Relaxed structures from a DFT study of an O vacancy near the interface of SiO2 on Si0.75Ge0.25(110) strained to Si

They can include metastable forms and reference structures, such as a clean host or a free molecule. Learned potentials proposed many of the starting structures, and made any amorphous part.

A periodic cell (Ge24H6O72Si128, charge -1, net moment 1 μB), relaxed in r2SCAN:
230
Lattice="10.8886 0 0 0 11.5491 0 -0.1192 0.8476 31.2664" pbc="T T T"
Si 1.539 4.083 0.542
Si 1.512 0.328 0.621
Si 2.891 6.037 0.646
Si 7.95 2.158 0.658
Si 1.478 7.895 0.661
Si 2.735 9.882 0.709
Si 2.932 2.193 0.779
Si 7.952 6.068 0.754
Si 8.1 9.929 0.79
Si 6.656 0.205 0.859
Si 6.677 4.118 0.88
Si 6.711 8.047 0.856
Si 0.01 0.311 2.499
Si 9.504 2.212 2.47
Si 0.034 4.126 2.454
Si 9.507 6.029 2.526
Ge 0.028 7.955 2.579
Si 9.552 9.929 2.611
Si 4.022 6.055 2.701
Si 3.982 9.918 2.702
Si 5.356 0.25 2.782
Si 4.046 2.177 2.804
Ge 5.384 4.123 2.835
Ge 5.383 8.009 2.793
Si 1.222 0.284 4.544
Si 8.154 2.209 4.471
Si 1.28 4.17 4.494
Si 8.191 6.055 4.525
Si 6.782 0.302 4.619
Si 2.659 6.06 4.594
Si 1.293 7.959 4.618
Ge 2.631 9.921 4.636
Ge 8.18 9.916 4.588
Ge 2.602 2.206 4.653
Si 6.845 4.141 4.673
Si 6.814 7.961 4.665
Si 10.826 0.268 6.505
Ge 9.444 2.192 6.489
Ge 10.851 4.169 6.495
Si 4.062 6.063 6.497
Si 9.479 6.106 6.485
Si 10.841 8.001 6.547
Si 5.443 0.28 6.559
Ge 4.057 2.227 6.6
Si 5.449 4.164 6.561
Si 5.414 7.994 6.553
Si 4.064 9.923 6.557
Si 9.49 9.911 6.573
Ge 8.095 6.088 8.429
Ge 1.311 0.298 8.467
Si 6.761 0.297 8.494
Si 2.672 2.247 8.536
Si 8.095 2.22 8.473
Si 1.306 4.133 8.484
Si 6.742 4.13 8.501
Ge 2.685 6.078 8.459
Si 1.309 8.027 8.469
Si 6.72 8.033 8.503
Si 2.707 9.907 8.484
Si 8.115 9.928 8.485
Ge 5.366 0.307 10.446
Si 10.813 0.314 10.429
Si 9.445 2.227 10.404
Si 10.841 4.117 10.413
Si 4.03 6.118 10.418
Ge 9.513 6.095 10.398
Si 5.383 8.023 10.438
Si -0.02 8.059 10.417
Si 3.995 9.905 10.447
Si 9.472 9.941 10.404
Si 3.971 2.24 10.477
Ge 5.374 4.162 10.458
Si 8.086 2.242 12.335
Ge 2.621 6.095 12.336
Si 6.723 0.346 12.408
Si 2.637 2.234 12.411
Si 1.262 4.134 12.37
Si 6.733 4.136 12.411
Ge 8.091 6.09 12.368
Si 6.702 8.028 12.375
Si 1.269 8.065 12.386
Si 2.656 9.959 12.382
Ge 8.105 9.954 12.368
Si 1.288 11.863 12.354
Si 3.994 2.243 14.344
Ge 9.395 2.28 14.319
Si 5.393 4.117 14.344
Si 10.826 4.169 14.318
Ge 4.03 6.081 14.318
Si 9.487 6.103 14.285
Si 10.793 8.037 14.308
Si 5.346 8.066 14.289
Si 9.441 9.938 14.342
Si 4.006 9.989 14.321
Si 5.378 11.903 14.346
Ge 10.83 11.886 14.333
Si 2.576 6.034 16.201
Ge 8.029 6.111 16.161
Si 6.619 8.07 16.237
Si 2.603 10.037 16.221
Si 8.014 9.958 16.208
Si 2.738 2.27 16.334
Si 1.258 4.122 16.274
Si 6.722 4.136 16.28
Ge 1.289 8.045 16.262
Si 6.727 11.903 16.283
Si 1.293 11.95 16.305
Ge 8.194 2.254 16.452
Si 9.465 6.076 18.024
Si 5.046 8.083 18.039
Si 3.891 6.05 18.1
Si 10.703 8.045 18.142
Si 9.422 10.018 18.056
Si 10.797 4.118 18.22
Si 5.432 4.293 18.243
Si 3.833 10.093 18.195
Si 5.408 11.806 18.236
Si 10.765 11.945 18.187
Si 4.17 2.282 18.289
Si 9.364 2.26 18.575
O 8.449 6.197 19.317
O 5.879 8.05 19.447
H 3.238 2.272 19.459
O 0.926 4.35 19.533
O 3.015 6.006 19.501
O 8.548 10.067 19.459
O 6.348 4.589 19.6
O 3.01 10.263 19.632
O 6.289 11.469 19.598
O 0.772 11.636 19.558
Si 1.834 5.367 20.4
Si 7.476 5.465 20.351
Si 7.442 10.697 20.428
Si 0.223 7.964 20.455
Si 1.683 10.683 20.482
O 0.965 6.603 20.982
Si 6.096 8.064 21.02
O 0.984 9.307 20.964
H 9.779 7.968 21.086
O 8.358 4.5 21.316
O 6.865 6.653 21.303
O 6.871 9.455 21.327
O 8.088 11.774 21.451
O 2.471 4.567 21.655
O 4.761 8.087 21.944
O 1.949 11.489 21.856
O 4.93 3.961 22.493
O 3.055 2.12 22.569
Si 3.327 3.708 22.691
O 6.6 1.974 22.829
Si 7.688 0.787 22.904
Si 8.727 4.643 22.88
Si 2.063 0.956 23.095
O 9.118 6.184 23.228
O 9.934 3.673 23.314
Si 6.071 3.347 23.479
Si 4.476 8.284 23.52
O 0.685 1.648 23.607
O 8.995 1.254 23.712
O 7.361 4.297 23.709
O 8.306 8.757 23.715
O 6.981 11.152 23.715
Si 7.94 7.154 23.827
O 3.174 9.192 23.794
Si 10.179 2.27 24.099
O 2.962 4.072 24.244
O 4.18 6.829 24.188
O 5.733 8.98 24.268
Si 7.17 9.717 24.382
O 2.675 11.7 24.373
H 0.417 9.088 24.69
O 0.811 9.955 24.8
Si 2.414 10.167 24.849
O 5.354 3.168 24.932
O 7.872 6.873 25.428
Si 3.951 3.759 25.498
O 10.104 2.527 25.712
Si 3.755 6.658 25.743
O 2.16 6.933 25.923
O 7.571 9.983 25.931
O 10.446 7.151 26.173
O 4.149 5.177 26.267
O 9.218 4.879 26.428
O 2.959 9.899 26.365
H 6.666 0.768 26.493
O 3.31 2.661 26.482
Si 8.998 6.474 26.489
O 4.548 7.792 26.569
Si 9.544 3.395 26.958
Si 0.953 7.024 26.984
Si 6.782 10.942 26.978
Si 4.159 9.227 27.221
O 5.328 10.314 27.206
O 8.2 2.796 27.652
O 1.45 1.286 27.779
Si 2.728 2.258 27.92
O 0.968 5.731 27.928
O 8.465 7.028 27.899
O 1.123 8.291 27.958
O 10.603 3.492 28.184
O 7.535 10.917 28.41
O 9.925 12.049 28.546
O 2.276 3.603 28.711
O 9.749 9.457 28.678
O 3.824 1.468 28.815
Si 0.878 4.409 28.823
O 3.922 8.837 28.786
Si 7.515 3.351 29.014
O 7.431 4.949 28.965
Si 0.6 12.133 28.956
O 5.991 2.837 29.094
Si 7.547 6.538 29.118
O 6.047 7.168 29.116
Si 0.409 9.194 29.071
O 1.17 10.625 29.141
Si 8.982 10.831 29.07
Si 4.83 7.984 29.829
Si 4.852 2.051 29.915
O 8.36 2.911 30.339
O 0.715 1.354 30.379
O 0.593 4.798 30.368
O 8.386 6.928 30.452
O 0.47 8.542 30.546
O 3.833 6.98 30.631
O 8.881 10.9 30.678
O 5.56 0.887 30.782
H 3.565 10.743 30.839
O 4.031 3.023 30.917
O 5.534 9.016 30.856
H 5.611 5.042 31.007

A periodic cell (Ge24H6O72Si128, charge -2), relaxed in r2SCAN:
230
Lattice="10.8886 0 0 0 11.5491 0 -0.1192 0.8476 31.2664" pbc="T T T"
Si 1.499 4.105 0.519
Si 1.501 0.348 0.606
Si 7.935 2.188 0.623
Si 7.963 6.107 0.609
Si 1.455 7.922 0.608
Si 2.85 6.051 0.662
Si 2.724 9.902 0.687
Si 6.63 0.244 0.847
Si 2.905 2.228 0.772
Si 6.681 4.16 0.821
Si 6.707 8.066 0.813
Si 8.078 9.968 0.788
Si 9.488 2.221 2.45
Si 0.012 4.139 2.438
Si 9.485 6.045 2.448
Si 0 0.321 2.489
Ge 0.013 7.97 2.542
Si 9.531 9.942 2.612
Si 4.013 6.07 2.701
Si 3.982 9.925 2.68
Si 5.345 0.268 2.778
Si 4.045 2.204 2.787
Ge 5.398 4.149 2.795
Ge 5.393 8.015 2.772
Si 1.227 0.288 4.531
Si 8.152 2.211 4.461
Si 1.272 4.177 4.482
Si 8.195 6.061 4.483
Si 6.775 0.306 4.618
Ge 2.605 2.217 4.642
Si 6.846 4.148 4.649
Si 2.658 6.065 4.598
Si 1.287 7.962 4.593
Ge 2.637 9.919 4.624
Ge 8.177 9.919 4.597
Si 6.812 7.961 4.659
Si 10.84 0.26 6.503
Ge 9.45 2.184 6.482
Si 5.458 4.159 6.548
Ge 10.859 4.164 6.496
Si 4.064 6.056 6.505
Si 9.484 6.102 6.46
Si 10.852 7.995 6.539
Si 5.447 0.273 6.564
Ge 4.061 2.222 6.596
Si 5.422 7.984 6.562
Si 4.068 9.913 6.557
Si 9.498 9.904 6.579
Ge 8.112 6.073 8.421
Ge 1.325 0.279 8.472
Si 6.772 0.28 8.502
Si 2.687 2.231 8.542
Si 8.112 2.202 8.478
Si 1.317 4.116 8.494
Si 6.757 4.114 8.489
Ge 2.701 6.061 8.48
Si 1.321 8.01 8.472
Si 6.731 8.016 8.52
Si 2.725 9.888 8.497
Si 8.129 9.911 8.5
Si 9.466 2.198 10.414
Si -0.028 4.092 10.431
Si 4.053 6.091 10.444
Ge 9.529 6.07 10.401
Si 0 8.032 10.429
Si 9.488 9.911 10.423
Si 10.834 11.831 10.442
Si 3.991 2.211 10.484
Ge 5.4 4.133 10.456
Si 5.411 7.994 10.476
Si 4.018 9.876 10.47
Ge 5.394 11.828 10.469
Si 2.657 2.195 12.419
Si 8.13 2.202 12.363
Si 1.286 4.102 12.394
Si 6.768 4.095 12.405
Ge 2.651 6.062 12.372
Ge 8.123 6.054 12.386
Si 1.292 8.028 12.404
Si 6.727 7.99 12.431
Si 2.687 9.916 12.416
Ge 8.139 9.909 12.405
Si 1.312 11.818 12.371
Si 6.757 11.856 12.439
Si 4.018 2.192 14.346
Si 5.414 4.069 14.321
Si 9.518 6.057 14.311
Si -0.048 7.982 14.346
Ge 9.452 2.231 14.357
Si -0.008 4.138 14.366
Ge 4.064 6.045 14.359
Si 5.393 8.02 14.376
Si 4.035 9.928 14.371
Si 9.474 9.878 14.388
Ge -0.015 11.817 14.366
Si 5.402 11.85 14.375
Si 6.737 4.077 16.243
Ge 8.046 6.062 16.178
Si 2.754 2.2 16.331
Si 1.336 4.103 16.325
Si 2.705 6.003 16.317
Ge 1.335 7.972 16.318
Si 2.687 9.941 16.318
Si 8.038 9.902 16.255
Si 6.746 11.843 16.317
Si 1.358 11.857 16.329
Si 6.639 8.018 16.367
Ge 8.212 2.2 16.468
Si 9.456 6.01 18.061
Si 9.44 9.995 18.11
Si -0.066 4.079 18.236
Si 5.462 4.122 18.212
Si 10.691 7.996 18.165
Si 10.811 11.898 18.189
Si 4.165 2.164 18.27
Si 4.044 6 18.258
Si 3.913 9.961 18.331
Si 5.441 11.711 18.288
Si 5.269 8.013 18.386
Si 9.412 2.205 18.569
O 8.399 6.069 19.318
H 3.231 2.204 19.438
O 6.542 4.139 19.46
O 8.62 10.104 19.531
O 0.92 4.316 19.566
O 3.043 5.918 19.562
O 6.333 11.423 19.64
O 0.81 11.611 19.568
O 6.18 8.116 19.711
O 3.03 10.231 19.716
Si 7.451 5.192 20.288
Si 1.826 5.332 20.437
Si 0.221 7.943 20.466
Si 1.687 10.661 20.526
Si 7.477 10.666 20.52
O 0.969 6.589 20.988
O 0.962 9.292 21
O 6.538 6.189 21.14
H 9.765 7.95 21.066
O 8.441 4.342 21.268
Si 6.419 7.868 21.401
O 7.011 9.472 21.493
O 8.077 11.835 21.487
O 2.411 4.533 21.71
O 1.891 11.477 21.908
O 4.902 8.081 22.056
O 4.903 3.982 22.5
O 3.066 2.105 22.576
Si 3.317 3.697 22.715
Si 8.748 4.719 22.811
Si 7.678 0.854 22.933
O 6.571 2.026 22.869
O 9.11 6.289 22.977
Si 2.039 0.983 23.116
O 9.971 3.811 23.362
Si 7.953 7.411 23.43
Si 6.083 3.432 23.478
O 0.679 1.722 23.606
O 7.373 4.385 23.635
Si 4.6 8.329 23.606
O 8.997 1.377 23.69
O 8.496 8.955 23.826
O 7.013 11.249 23.823
O 3.314 9.283 23.864
Si 10.18 2.379 24.09
H 0.408 9.496 24.142
O 2.951 4.06 24.266
O 4.212 6.881 24.264
O 5.855 9.011 24.392
O 2.619 11.734 24.408
Si 7.275 9.807 24.471
O 0.891 9.754 24.93
Si 2.449 10.189 24.887
O 5.391 3.299 24.958
O 7.782 6.883 25.039
Si 3.954 3.803 25.517
O 10.102 2.601 25.711
Si 3.66 6.69 25.767
O 2.055 6.945 25.856
O 7.614 10.102 26.038
O 10.296 7.141 26.086
Si 8.791 6.521 26.226
O 9.018 4.915 26.316
O 4.048 5.213 26.315
O 2.956 10.016 26.43
O 3.35 2.667 26.49
H 6.477 0.794 26.58
O 4.407 7.809 26.653
Si 9.459 3.485 26.901
Si 0.811 7.087 26.875
Si 6.727 10.985 27.063
Si 4.088 9.254 27.295
O 5.344 10.231 27.342
O 8.151 2.821 27.617
O 8.164 7.078 27.625
O 1.404 1.352 27.76
O 0.993 8.378 27.826
Si 2.686 2.32 27.904
O 0.886 5.852 27.911
O 10.505 3.632 28.14
O 7.481 11.044 28.502
O 9.895 12.109 28.55
O 2.203 3.686 28.64
O 9.673 9.511 28.701
O 3.747 1.527 28.845
Si 0.812 4.51 28.77
O 7.393 4.984 28.922
O 3.795 8.867 28.857
Si 0.573 12.178 28.935
Si 7.475 3.386 28.974
Si 7.445 6.587 28.967
Si 0.353 9.236 29.009
O 5.95 2.872 29.08
O 5.933 7.175 29.088
O 1.125 10.663 29.103
Si 8.948 10.906 29.098
Si 4.756 8.001 29.839
Si 4.808 2.105 29.912
O 8.324 2.943 30.301
O 0.565 4.85 30.341
O 8.331 7.011 30.279
O 0.709 1.385 30.367
O 0.484 8.552 30.473
O 3.805 6.975 30.666
O 8.905 10.974 30.714
O 5.507 0.941 30.79
O 5.494 9.033 30.847
H 3.553 10.776 30.818
O 4 3.094 30.909
H 5.59 5.045 30.97

A periodic cell (Ge24H6O72Si128, charge +1, net moment 1 μB), relaxed in HSE06:
230
Lattice="10.8886 0 0 0 11.5491 0 -0.1192 0.8476 31.2664" pbc="T T T"
Si 1.492 0.333 0.647
Si 1.51 4.104 0.558
Si 7.968 6.093 0.623
Si 7.931 2.183 0.665
Si 2.866 6.055 0.678
Si 1.473 7.913 0.688
Si 2.728 9.898 0.745
Si 2.897 2.215 0.8
Si 6.707 8.046 0.85
Si 8.053 9.952 0.81
Si 6.626 0.24 0.886
Si 6.681 4.156 0.858
Si -0.003 0.334 2.528
Si 9.491 2.234 2.486
Si 0.015 4.151 2.472
Si 9.485 6.049 2.475
Ge 0.003 7.977 2.591
Si 9.533 9.956 2.62
Si 4.023 6.065 2.721
Si 3.987 9.931 2.728
Si 5.343 0.275 2.815
Si 4.043 2.206 2.815
Ge 5.405 4.148 2.84
Ge 5.387 8.014 2.805
Si 8.154 2.23 4.496
Si 1.274 4.198 4.512
Si 8.194 6.077 4.513
Si 1.226 0.307 4.567
Si 6.777 0.328 4.648
Si 2.659 6.081 4.615
Si 1.288 7.977 4.633
Ge 8.177 9.94 4.611
Ge 2.603 2.237 4.673
Si 6.851 4.165 4.695
Si 6.817 7.979 4.686
Ge 2.634 9.937 4.665
Si 10.838 0.288 6.536
Ge 9.454 2.214 6.516
Ge 10.857 4.195 6.524
Si 4.069 6.088 6.521
Si 9.484 6.133 6.49
Si 5.447 0.304 6.591
Ge 4.062 2.255 6.626
Si 5.459 4.191 6.59
Si 5.422 8.016 6.585
Si 10.849 8.024 6.572
Si 4.072 9.944 6.59
Si 9.499 9.934 6.597
Ge 1.329 0.323 8.503
Si 6.775 0.322 8.523
Si 8.109 2.245 8.508
Si 1.317 4.16 8.518
Si 6.758 4.156 8.535
Ge 2.7 6.104 8.493
Ge 8.109 6.116 8.454
Si 1.319 8.053 8.5
Si 6.732 8.062 8.541
Si 2.722 9.928 8.524
Si 8.13 9.954 8.517
Si 2.686 2.278 8.573
Si 9.467 2.253 10.442
Ge 9.53 6.124 10.436
Si 9.491 9.97 10.44
Ge 5.381 0.334 10.478
Si 10.835 0.34 10.473
Si 3.989 2.271 10.517
Si -0.029 4.144 10.454
Ge 5.401 4.188 10.51
Si 4.058 6.148 10.453
Si -0.002 8.088 10.455
Si 5.409 8.05 10.492
Si 4.014 9.927 10.492
Si 1.322 0.342 12.398
Si 6.741 0.376 12.443
Si 8.11 2.267 12.379
Si 1.289 4.165 12.41
Ge 2.647 6.129 12.372
Ge 8.122 6.121 12.431
Si 1.29 8.097 12.427
Si 6.727 8.057 12.441
Si 2.683 9.982 12.437
Ge 8.129 9.986 12.413
Si 2.665 2.267 12.46
Si 6.762 4.166 12.48
Ge 9.467 2.302 14.344
Si 4.017 2.282 14.402
Si -0.025 4.216 14.367
Si 5.418 4.155 14.42
Ge 4.055 6.119 14.361
Si 9.521 6.141 14.361
Si 5.388 8.096 14.375
Si 10.829 8.075 14.361
Si 4.039 10.009 14.379
Si 9.47 9.965 14.391
Ge 0.006 11.889 14.402
Si 5.393 11.934 14.376
Si 2.608 6.088 16.249
Si 1.296 4.169 16.317
Ge 8.076 6.147 16.262
Ge 1.316 8.091 16.326
Si 6.67 8.101 16.338
Si 2.729 10.019 16.345
Si 8.058 9.99 16.268
Si 6.736 11.912 16.308
Si 2.779 2.323 16.409
Ge 8.157 2.289 16.413
Si 6.726 4.207 16.39
Si 1.404 11.949 16.362
Si 9.429 10.021 18.141
Si 3.889 6.118 18.16
Si 9.469 6.157 18.166
Si 5.2 8.041 18.222
Si 10.749 8.084 18.232
Si 0.002 11.841 18.243
Si 9.633 2.27 18.305
Si -0.012 4.255 18.296
Si 3.989 10.085 18.343
Si 5.452 11.895 18.271
Si 4.2 2.351 18.367
Si 5.436 4.391 18.366
H 3.278 2.292 19.539
O 2.991 6.098 19.54
O 8.525 6.295 19.542
O 8.555 10.116 19.545
O 0.976 4.371 19.622
O 6.05 7.682 19.64
O 0.859 11.591 19.627
O 6.411 11.689 19.604
O 3.133 10.281 19.746
O 6.292 4.826 19.765
Si 1.879 5.41 20.478
Si 7.527 5.524 20.497
Si 0.287 7.985 20.536
Si 7.448 10.814 20.462
Si 1.787 10.665 20.567
O 1.114 9.279 21.034
O 0.964 6.601 21.071
Si 6.129 8.112 21.165
H 9.85 8.06 21.177
O 8.305 4.374 21.307
O 6.715 9.591 21.276
O 8.091 11.816 21.552
O 2.578 4.629 21.699
O 7.172 6.842 21.814
O 2.007 11.466 21.933
O 4.748 7.982 21.97
O 2.999 2.147 22.539
O 4.978 3.877 22.564
Si 3.36 3.701 22.733
Si 8.772 4.451 22.853
O 9.311 5.993 23.008
Si 7.686 0.681 23.057
Si 2.098 0.957 23.146
O 6.626 1.889 23.091
O 9.904 3.425 23.261
Si 8.206 7.082 23.397
O 8.387 8.679 23.4
Si 6.091 3.315 23.606
Si 4.495 8.186 23.565
O 0.693 1.537 23.699
O 7.392 4.288 23.694
O 6.96 10.96 23.713
O 9.008 1.043 23.889
O 3.404 9.297 23.896
O 5.951 8.596 24.145
Si 10.177 2.11 24.191
O 4.032 6.77 24.187
O 2.978 4.03 24.276
Si 7.271 9.511 24.306
O 2.793 11.765 24.41
H 0.569 9.108 24.742
O 0.938 9.988 24.678
Si 2.52 10.242 24.887
O 7.88 6.756 24.952
O 5.381 3.259 25.059
Si 3.92 3.76 25.574
Si 3.581 6.638 25.749
O 10.081 2.515 25.754
O 7.714 9.729 25.836
O 1.987 6.91 25.866
O 10.283 7.128 26.126
O 9.067 4.84 26.308
O 4.009 5.193 26.324
Si 8.815 6.43 26.269
H 6.884 12.105 26.285
O 2.947 9.987 26.427
O 3.284 2.639 26.518
O 4.386 7.789 26.524
Si 6.906 10.755 26.845
Si 9.457 3.407 26.958
Si 0.794 7.024 26.953
O 5.42 10.184 26.982
Si 4.153 9.239 27.206
O 8.132 2.781 27.648
O 8.089 7.007 27.58
O 1.39 1.3 27.814
O 0.843 5.768 27.929
O 1.027 8.31 27.879
Si 2.664 2.272 27.957
O 10.495 3.568 28.183
O 7.551 10.777 28.314
O 9.892 12 28.558
O 2.186 3.641 28.679
O 9.725 9.402 28.746
Si 0.794 4.447 28.832
O 3.95 8.923 28.775
O 3.756 1.5 28.863
O 7.4 4.948 28.913
Si 7.46 3.353 29.016
Si 7.421 6.543 28.983
Si 0.561 12.111 28.985
O 5.935 2.854 29.101
O 5.917 7.132 29.074
Si 0.401 9.176 29.079
O 1.148 10.609 29.137
Si 8.952 10.782 29.08
Si 4.784 8.01 29.834
Si 4.803 2.085 29.947
O 8.31 2.93 30.337
O 8.308 6.988 30.274
O 0.672 1.318 30.411
O 0.56 4.825 30.382
O 0.531 8.511 30.536
O 3.755 7.045 30.627
O 8.778 10.912 30.666
O 5.518 0.934 30.819
O 5.535 9.009 30.847
O 3.985 3.07 30.93
H 3.559 10.758 30.875
H 5.579 5.043 31.013

A periodic cell (Ge24H6O72Si128), relaxed in HSE06:
230
Lattice="10.8886 0 0 0 11.5491 0 -0.1192 0.8476 31.2664" pbc="T T T"
Si 1.507 0.325 0.639
Si 1.522 4.096 0.559
Si 7.976 6.092 0.617
Si 7.938 2.178 0.673
Si 2.871 6.045 0.687
Si 1.476 7.908 0.667
Si 2.738 9.888 0.735
Si 2.908 2.207 0.802
Si 6.72 8.045 0.842
Si 8.072 9.953 0.804
Si 6.635 0.233 0.884
Si 6.69 4.153 0.851
Si 0.005 0.316 2.516
Si 9.5 2.217 2.485
Si 0.021 4.136 2.464
Si 9.494 6.036 2.465
Ge 0.017 7.962 2.58
Si 9.542 9.938 2.619
Si 4.029 6.062 2.725
Si 3.995 9.918 2.72
Si 5.35 0.261 2.81
Si 4.056 2.196 2.81
Ge 5.41 4.142 2.827
Ge 5.402 8.006 2.799
Si 8.161 2.211 4.488
Si 1.282 4.181 4.498
Si 8.203 6.061 4.498
Si 1.234 0.286 4.554
Si 6.787 0.306 4.638
Si 2.667 6.065 4.615
Si 1.296 7.959 4.624
Ge 8.187 9.92 4.607
Ge 2.609 2.218 4.658
Si 6.86 4.148 4.677
Si 6.826 7.96 4.682
Ge 2.642 9.918 4.656
Si 10.846 0.263 6.522
Ge 9.462 2.189 6.504
Ge -0.024 4.172 6.506
Si 4.077 6.063 6.516
Si 9.493 6.111 6.472
Si 5.455 0.278 6.577
Ge 4.071 2.229 6.605
Si 5.467 4.166 6.566
Si 5.429 7.992 6.579
Si 10.859 8.001 6.562
Si 4.079 9.919 6.581
Si 9.508 9.908 6.59
Ge 8.114 6.088 8.428
Ge 1.336 0.291 8.488
Si 6.784 0.29 8.506
Si 2.693 2.245 8.545
Si 8.117 2.214 8.493
Si 1.327 4.131 8.494
Si 6.766 4.125 8.502
Ge 2.71 6.075 8.486
Si 1.33 8.022 8.488
Si 6.737 8.032 8.535
Si 2.732 9.898 8.516
Si 8.137 9.922 8.505
Si 9.475 2.216 10.425
Si -0.025 4.113 10.421
Si 4.066 6.115 10.447
Ge 9.532 6.093 10.406
Si 0.007 8.051 10.439
Si 9.5 9.928 10.423
Ge 5.398 0.293 10.461
Si 10.839 0.299 10.455
Si 3.999 2.228 10.479
Ge 5.405 4.151 10.465
Si 5.417 8.017 10.49
Si 4.023 9.891 10.486
Si 2.658 2.217 12.402
Si 8.124 2.225 12.363
Si 1.3 4.131 12.363
Si 6.769 4.123 12.417
Ge 2.656 6.099 12.368
Ge 8.119 6.087 12.393
Si 6.724 8.028 12.45
Si 1.293 8.058 12.416
Si 2.691 9.938 12.431
Ge 8.154 9.927 12.402
Si 1.323 11.838 12.378
Si 6.768 11.866 12.42
Si 4.033 2.201 14.307
Ge 9.499 2.254 14.317
Si 5.393 4.107 14.314
Si -0.004 4.187 14.312
Si 9.518 6.1 14.313
Si 5.405 11.867 14.336
Ge 4.077 6.104 14.35
Si -0.029 8.007 14.369
Si 5.395 8.081 14.405
Si 9.48 9.894 14.393
Si 4.002 9.971 14.407
Ge -0.001 11.82 14.379
Si 1.446 4.12 16.165
Si 6.71 4.142 16.231
Ge 8.047 6.107 16.188
Si 2.764 2.194 16.27
Ge 8.168 2.265 16.347
Si 2.745 6.034 16.316
Si 8.058 9.958 16.264
Si 6.735 11.875 16.273
Ge 1.315 7.985 16.377
Si 6.664 8.071 16.391
Si 2.666 9.974 16.391
Si 1.302 11.908 16.391
Si 9.502 5.997 18.03
Si 0.154 4.237 18.06
Si 4.107 2.195 18.212
Si 5.514 4.061 18.242
Si 10.64 8.034 18.229
Si 9.387 10.04 18.172
Si 5.422 11.799 18.22
Si 4.085 5.952 18.257
Si 10.777 11.936 18.331
Si 9.522 2.474 18.354
Si 5.257 7.962 18.364
Si 3.958 9.989 18.382
O 8.609 5.491 19.333
H 3.191 2.214 19.39
O 6.597 3.841 19.486
O 1.026 4.389 19.466
O 6.411 11.737 19.538
O 3.155 5.936 19.611
O 8.49 10.1 19.555
Si 8.201 3.957 19.747
O 3.062 10.307 19.74
O 0.807 11.664 19.666
O 6.083 7.713 19.785
Si 1.898 5.357 20.43
Si 0.247 7.951 20.502
Si 7.401 10.861 20.461
Si 1.722 10.684 20.58
O 1.028 6.602 20.968
O 1.008 9.297 20.977
H 9.819 7.949 21.16
O 8.585 3.852 21.311
Si 6.092 8.198 21.318
O 6.633 9.723 21.313
O 8.078 11.901 21.496
O 2.407 4.52 21.702
O 4.616 8.228 21.995
O 1.936 11.442 21.976
O 6.957 7.195 22.263
O 4.885 3.927 22.487
O 3.013 2.1 22.576
Si 3.295 3.678 22.724
Si 8.781 4.511 22.77
O 9.162 6.093 22.823
Si 7.673 0.809 22.994
O 6.521 1.932 22.98
Si 2.041 0.963 23.174
Si 8.113 7.19 23.413
Si 6.048 3.385 23.483
O 9.974 3.725 23.505
O 7.348 4.34 23.52
Si 4.455 8.334 23.603
O 8.44 8.779 23.631
O 0.655 1.639 23.657
O 8.97 1.318 23.774
O 7.066 11.098 23.762
O 3.245 9.306 23.992
Si 10.181 2.28 24.201
O 4.094 6.867 24.205
O 5.851 8.873 24.234
O 2.943 4.045 24.269
Si 7.268 9.644 24.384
O 2.673 11.787 24.479
H 0.427 9.17 24.802
O 0.817 10.042 24.853
O 5.384 3.333 24.97
O 7.89 6.728 24.97
Si 2.41 10.27 24.985
Si 3.936 3.806 25.534
Si 3.61 6.695 25.743
O 10.11 2.49 25.811
O 2.008 6.943 25.866
O 7.631 9.866 25.943
O 10.297 7.116 26.125
O 4.026 5.234 26.293
Si 8.823 6.426 26.261
O 9.079 4.838 26.359
H 6.707 12.21 26.401
O 3.343 2.68 26.513
O 2.906 10.034 26.513
O 4.376 7.838 26.573
Si 0.807 7.024 26.941
Si 6.816 10.859 26.949
Si 9.478 3.405 26.985
O 5.361 10.24 27.182
Si 4.104 9.266 27.279
O 8.113 7.012 27.589
O 8.151 2.779 27.678
O 1.433 1.309 27.798
Si 2.704 2.29 27.934
O 0.88 5.764 27.917
O 1.003 8.305 27.889
O 10.515 3.566 28.218
O 7.535 10.905 28.393
O 9.92 12.04 28.562
O 2.216 3.644 28.681
O 9.707 9.447 28.74
Si 0.825 4.451 28.827
O 3.881 8.88 28.837
O 3.785 1.507 28.85
O 7.413 4.956 28.944
Si 7.48 3.361 29.032
Si 7.436 6.553 28.979
Si 0.594 12.127 28.966
O 5.956 2.864 29.127
O 5.928 7.138 29.083
Si 0.382 9.192 29.068
O 1.152 10.615 29.128
Si 8.963 10.84 29.091
Si 4.818 2.084 29.946
Si 4.781 7.988 29.851
O 8.321 7 30.276
O 0.715 1.327 30.398
O 8.33 2.933 30.354
O 0.591 4.838 30.379
O 0.51 8.53 30.532
O 3.793 6.995 30.666
O 8.836 10.946 30.691
O 5.522 0.928 30.822
O 3.994 3.062 30.933
O 5.53 9.002 30.857
H 3.572 10.754 30.87
H 5.592 5.028 31.006
